{"compound": "gas-phase ion-pair formation e⁻ + InMe2(SH) → InMe(SH)⁺ + CH3⁻ + e⁻", "method": "CCSD(T)//ωB97X-D3(BJ)", "remark": "not checked against measurements", "thermodynamic energy threshold E_thr at 0 K [eV]": 9.18}
{"compound": "the gas-phase dissociative electron attachment e⁻ + Hacac → CH3C(CH)OH⁻ + CH3CO", "system": "parent molecule: acetylacetone (enol)", "method": "PBE0-D3(BJ)//ωB97X-D3(BJ)", "remark": "not checked against measurements", "thermodynamic energy threshold E_thr at 0 K [eV]": 3.74}
{"compound": "the gas-phase dissociative ionization e⁻ + BMe3(PH3) → BMe3⁺ + PH3 + 2 e⁻", "method": "B2GP-PLYP-D3(BJ)//ωB97X-D3(BJ)", "remark": "not checked against measurements", "thermodynamic energy threshold E_thr at 0 K [eV]": 9.86}
{"compound": "the gas-phase dissociative ionization e⁻ + IrMe(CO)3 → IrMe(CO)2⁺ + CO + 2 e⁻", "method": "PBE0-D3(BJ)//ωB97X-D3(BJ)", "remark": "not checked against measurements", "thermodynamic energy threshold E_thr at 0 K [eV]": 10.10}
{"compound": "electron-induced fragmentation of a free SiH3(NSi2H6) molecule into SiH3 + NSi2H6⁺ + 2e⁻ with the ion in a rearranged structure", "method": "r2SCAN-D4//ωB97X-D3(BJ)", "remark": "not checked against measurements", "thermodynamic energy threshold E_thr at 0 K [eV]": 10.31}
{"compound": "gas-phase ion-pair formation e⁻ + IrCp(CO)(PMe3) → Ir(CO)(PMe3)⁺ + Cp⁻ + e⁻", "method": "r2SCAN-D4//ωB97X-D3(BJ)", "remark": "not checked against measurements", "thermodynamic energy threshold E_thr at 0 K [eV]": 8.85}
{"compound": "gas-phase ion-pair formation e⁻ + TaEtCl → TaCl⁻ + C2H5⁺ + e⁻", "method": "PBE0-D3(BJ)//ωB97X-D3(BJ)", "remark": "not checked against measurements; a ground state's spin is unsure", "thermodynamic energy threshold E_thr at 0 K [eV]": 10.19}
{"compound": "electron-attachment-induced cleavage of vapor-phase RuH2F into neutral RuHF and the atomic hydrogen anion", "method": "CCSD(T)//ωB97X-D3(BJ)", "remark": "not checked against measurements; a species has a lower, rearranged form; a ground state's spin is unsure", "thermodynamic energy threshold E_thr at 0 K [eV]": 1.57}
{"compound": "electron-induced dipolar dissociation of gaseous NbO2(OH) into O⁻ and NbO(OH)⁺", "method": "r2SCAN-D4//ωB97X-D3(BJ)", "remark": "not checked against measurements", "thermodynamic energy threshold E_thr at 0 K [eV]": 12.68}
{"compound": "gas-phase dissociative ionization e⁻ + Si(vinyl)Cl3 → Si(vinyl)Cl2 + Cl⁺ + 2 e⁻", "method": "ωB97M-V//ωB97X-D3(BJ)", "remark": "not checked against measurements", "thermodynamic energy threshold E_thr at 0 K [eV]": 17.81}
{"compound": "gas-phase dissociative electron attachment e⁻ + ZrCl2(NEtMe) → ZrCl(NEtMe)⁻ + Cl", "method": "PBE0-D3(BJ)//ωB97X-D3(BJ)", "remark": "not checked against measurements", "thermodynamic energy threshold E_thr at 0 K [eV]": 4.66}
{"compound": "gas-phase dissociative electron attachment e⁻ + Me2NNH2 → CH3N(CH2)NH2⁻ (as loosely held pieces) + H", "system": "parent molecule: 1,1-dimethylhydrazine", "method": "B2GP-PLYP-D3(BJ)//ωB97X-D3(BJ)", "remark": "not checked against measurements", "thermodynamic energy threshold E_thr at 0 K [eV]": 2.67}
{"compound": "I⁺ fragment ion production via e⁻ + SiFI3 → SiFI2 + I⁺ + 2e⁻ in the gas phase", "method": "ωB97M-V//ωB97X-D3(BJ)", "remark": "not checked against measurements", "thermodynamic energy threshold E_thr at 0 K [eV]": 13.29}
{"compound": "gas-phase dissociative ionization e⁻ + GaMe2(nBu) → GaMe2⁺ + nBu + 2 e⁻", "method": "B2GP-PLYP-D3(BJ)//ωB97X-D3(BJ)", "remark": "not checked against measurements", "thermodynamic energy threshold E_thr at 0 K [eV]": 8.92}
{"compound": "the gas-phase ion-pair formation e⁻ + TaHF2 → TaHF⁺ + F⁻ + e⁻", "method": "CCSD(T)//ωB97X-D3(BJ)", "remark": "not checked against measurements; a ground state's spin is unsure", "thermodynamic energy threshold E_thr at 0 K [eV]": 11.15}
{"compound": "gas-phase dissociative ionization e⁻ + SiMe3(dmae) → SiMe2(dmae)⁺ + CH3 + 2 e⁻", "system": "dmae: 2-dimethylaminoethoxo", "method": "B2GP-PLYP-D3(BJ)//ωB97X-D3(BJ)", "remark": "not checked against measurements", "thermodynamic energy threshold E_thr at 0 K [eV]": 7.60}
{"compound": "ionizing electron–Mo(CO)3(PF3) collision in the gas phase that yields the Mo(CO)2(PF3) cation, a neutral CO fragment and 2 free electrons", "method": "PBE0-D3(BJ)//ωB97X-D3(BJ)", "remark": "not checked against measurements", "thermodynamic energy threshold E_thr at 0 K [eV]": 9.76}
{"compound": "gas-phase dissociative ionization e⁻ + PGMEA → CH3OCH2CHCH3⁺ (rearranged) + OAc + 2 e⁻", "system": "parent molecule: 1-methoxy-2-propyl acetate", "method": "ωB97M-V//ωB97X-D3(BJ)", "thermodynamic energy threshold E_thr at 0 K [eV]": 9.77}
{"compound": "gas-phase DEA reaction WF6 + e⁻ → WF5⁻ + F", "method": "r2SCAN-D4//ωB97X-D3(BJ)", "remark": "not checked against measurements", "thermodynamic energy threshold E_thr at 0 K [eV]": 3.29}
{"compound": "gas-phase electron–RhCl2(NH2) collision process yielding the RhCl(NH2)⁺ fragment ion, a neutral Cl atom and 2 free electrons", "method": "B2GP-PLYP-D3(BJ)//ωB97X-D3(BJ)", "remark": "not checked against measurements; a ground state's spin is unsure", "thermodynamic energy threshold E_thr at 0 K [eV]": 11.85}
{"compound": "gas-phase ion-pair formation e⁻ + WCpH → WCp⁺ + H⁻ + e⁻", "method": "r2SCAN-D4//ωB97X-D3(BJ)", "remark": "not checked against measurements; a ground state's spin is unsure", "thermodynamic energy threshold E_thr at 0 K [eV]": 9.02}
{"compound": "the gas-phase dissociative ionization e⁻ + HiPr-fmd → (CH3)2CHNCHNH⁺ (rearranged) + iPr + 2 e⁻", "system": "parent molecule: N,N'-diisopropylformamidine", "method": "PBE0-D3(BJ)//ωB97X-D3(BJ)", "thermodynamic energy threshold E_thr at 0 K [eV]": 9.16}
{"compound": "electron-attachment-induced cleavage of vapor-phase SiCl(NH3) into neutral Si(NH3) and the atomic chlorine anion", "method": "r2SCAN-D4//ωB97X-D3(BJ)", "remark": "not checked against measurements", "thermodynamic energy threshold E_thr at 0 K [eV]": 0.74}
{"compound": "dipolar dissociation (DD) channel e⁻ + C3F3 → [C2F]⁻ + [CF2]⁺ + e⁻ (gas phase)", "system": "parent molecule: trifluoropropargyl radical", "method": "ωB97M-V//ωB97X-D3(BJ)", "remark": "not checked against measurements", "thermodynamic energy threshold E_thr at 0 K [eV]": 12.17}
{"compound": "gas-phase dissociative electron attachment e⁻ + GeMe3(OAc) → GeMe2(OAc)⁻ + CH3", "method": "ωB97M-V//ωB97X-D3(BJ)", "remark": "not checked against measurements", "thermodynamic energy threshold E_thr at 0 K [eV]": 1.54}
{"compound": "gas-phase electron–ZrH2Cl2 collision process yielding the ZrH2Cl⁺ fragment ion, a neutral Cl atom and 2 free electrons", "method": "CCSD(T)//ωB97X-D3(BJ)", "remark": "not checked against measurements", "thermodynamic energy threshold E_thr at 0 K [eV]": 12.71}
{"compound": "reaction TiF(OH)3(g) + e⁻ → TiF(OH)2⁻(g) + OH(g)", "method": "PBE0-D3(BJ)//ωB97X-D3(BJ)", "remark": "not checked against measurements", "thermodynamic energy threshold E_thr at 0 K [eV]": 4.11}
{"compound": "gas-phase dissociative electron attachment e⁻ + Ta(NEtMe)3 → Ta(NEtMe)2⁻ + NEtMe", "method": "ωB97M-V//ωB97X-D3(BJ)", "remark": "not checked against measurements; a ground state's spin is unsure", "thermodynamic energy threshold E_thr at 0 K [eV]": 3.54}
{"compound": "gas-phase ion-pair formation e⁻ + ZnMeBr → ZnBr⁻ + CH3⁺ + e⁻", "method": "PBE0-D3(BJ)//ωB97X-D3(BJ)", "remark": "not checked against measurements", "thermodynamic energy threshold E_thr at 0 K [eV]": 10.89}
{"compound": "gas-phase ion-pair formation e⁻ + Nb(vinyl)Cl4 → NbCl4⁻ + C2H3⁺ + e⁻", "method": "r2SCAN-D4//ωB97X-D3(BJ)", "remark": "not checked against measurements", "thermodynamic energy threshold E_thr at 0 K [eV]": 8.33}
{"compound": "gas-phase dissociative ionization e⁻ + Mo(iPrCp)2 → Mo(iPrCp) + iPrCp⁺ (rearranged) + 2 e⁻", "method": "B2GP-PLYP-D3(BJ)//ωB97X-D3(BJ)", "remark": "not checked against measurements", "thermodynamic energy threshold E_thr at 0 K [eV]": 12.85}
{"compound": "polar dissociation of an isolated SnF4(PH3) molecule to SnF4⁻ and PH3⁺ by electron impact", "method": "B2GP-PLYP-D3(BJ)//ωB97X-D3(BJ)", "remark": "not checked against measurements", "thermodynamic energy threshold E_thr at 0 K [eV]": 7.85}